When the (0001) surface of VFe4AlSi2 [R-3m] (ending in half a plane of Fe over Al, from the bulk band edges) is calculated with HSE06, the conduction band minimum below the vacuum level is 3.20 eV.